## BH2 adsorbed on Mo(110) precovered with 4.5 N(CH3)2 per nm², 1.12 nm² cell
rev-vdW-DF2 results
remark: the layer rearranges into a higher form than its reference, and a lower one may exist
sum of net atomic Bader charges over the adsorbate: -0.74 e
work-function difference between the surface with and without the adsorbate: 0.11 eV
maximum harmonic vibrational wavenumber of the adsorbate: 2470 cm-1

## SiO<sub>2</sub>/GaN stack with interfaces on the polar GaN faces, added F atom (bonded to 2 Ga at 1.93 to 1.95 Å with an angle of 145°; 0.2 Å into the GaN from the interface at the Ga face (0001) of GaN) at an N vacancy with added F (charge 0; 0.2 Å into the GaN from the interface at the Ga face (0001) of GaN) in a stack
r2SCAN ΔSCF on HSE06 geometries results
remark: atoms' shifts narrowly missed their lab check; one small model of the interface
F 1s BE referenced to the GaN VBM (calibrated to a single experimental peak): 683.95 eV

## β-Si<sub>3</sub>N<sub>4</sub>(0001) surface with 6.0 NH<sub>2</sub> and 6.0 NH groups per nm², C atom (in C2CoNO3; bonded to O and Co; one of 2 alike) of the adsorbed product of the step Co(CO)3(NO) → Co(CO)2(NO)* + CO, coverage = 0.67/nm2
r2SCAN+rVV10 results
remark: the product may have lower forms
r(C-O): 1.15 Å
r(C-Co): 1.76 Å
height relative to the topmost heavy atom of the surface before adsorption: 2.7 Å

## α-gallia [R-3c], nickel dopant on a gallium site (Ni<sub>Ga</sub>), defect conc. 1E20/cm3, q = -1, 2 unpaired e⁻, directional avg., excl. free-carrier scattering
HSE06 (partly with r2SCAN force constants) + T-matrix and Boltzmann transport results
remark: the same calculation in r2SCAN missed its lab check on dopants that give free carriers; the defect's scattering is probably a little low; leaves out scattering by the defect's spin or reorientation
κ<sub>lat</sub> at 300 K with the defect modeled as a pure force-constant perturbation: 14.5 W/m-K

## amorphous Ga-Zn oxide (Ga:Zn = 1:5), nearest metal to an H on metal at an O vacancy holding two H (charge +2)
LAK ΔSCF on r2SCAN geometries results
remark: not checked against measurements; a learned potential made the glass; without the cell's charged background, about 0.2 eV higher per unit of positive charge; some sites include a lasting rearrangement of the glass
Ga 2p ⟨ΔE<sub>b</sub>⟩ over 4 Ga sites (zero at the mean Ga binding energy of the film without defects): 0.30 eV
Ga 2p binding energy minus its mean value in the defect-free film (minimum over 4 Ga sites): 0.14 eV
Ga 2p binding energy minus its mean over Ga atoms in the defect-free film, highest of 4 sites where the atom in question is Ga: 0.44 eV

## amorphous Si2N2O with 1.7 NH2, 3.4 OH and 3.4 NH per nm², band of the Si-O stretch of OH bonded to Si (the higher in wavenumber of 2 such; 3 modes per cell), 1.2 nm² cell
DFT (PBEsol) results
remark: not checked against measurements; one small patch, and a learned potential made the glass
out-of-plane IR intensity per cell: 130 km/mol

## otherwise H-covered Ge(001) with a (2×1) reconstruction, reaction Ge2H6(g) → Ge2H5* + H* (dissociative adsorption; Ge2H5 goes to the Ge atom and H to the Sn atom) at the two atoms of one dimer (bare Ge and bare Sn), A = 2.56 nm² per surface cell
transition-state theory on RPBE//r2SCAN+rVV10 results
remark: r2SCAN+rVV10 missed its lab check on barriers
log10(rate/s⁻¹) per free site from the gas at 1 Torr, 300 °C: -8.6
log10(rate/s⁻¹) per free site from the gas at 1 Torr, 400 °C: -7.1
log10(rate/s⁻¹) per free site from the gas at 1 Torr, 500 °C: -5.9

## adsorbate-free Cu(111), Co atom (in C11H10Co2O5; bonded to 5 C, and to Cu of the surface) of the adsorbed product of the step CCTBA → CO* + C11H10Co2O5* (CCTBA dissociates at its Co-C bond), coverage = 1.14/nm2
r2SCAN+rVV10 results
remark: the product may have lower forms
shortest Co–C bond length: 1.76 Å
length of the longest cobalt–carbon bond: 2.16 Å
Co(adsorbate)-Cu(surface) bond distance: 2.73 Å
height relative to the topmost heavy atom of the surface before adsorption: 2.3 Å